We ran PBE on the (11-20) surface plane of rhombohedral ordered In0.5Ga0.5As0.5Sb0.5 (R3m, #160) (6.5 Å film) and found that its ionization potential is 4.64 eV.